We ran r²SCAN on WCo4NiSi9 (R3m, rhombohedral) (-3.6% uniaxial strain along [1-100]) and found that its mean ε_trans is 1.120 %.